Q: What does MACE-MPA-0 (machine-learned potential) give for In4PAsSb2 (space group Cm) (+2% biaxial strain in the (001) plane)?
A: The atomic volume is 32.6 Å3/atom.

Q: What does GGA-PBE give for ordered Cd0.5Zn0.5O (space group P63mc)?
A: The atomic volume is 14.6 Å3/atom.

Q: What does SevenNet-0 (machine-learned potential) give for Pb2ZrTiO6 (lead zirconate titanate 50/50) (space group P4/mmm)?
A: The atomic volume is 13.7 Å3/atom.

Task: estimate the GGA-PBEsol result for NiCuAl (space group Pmmm).
Answer: atomic volume 14.1 Å3/atom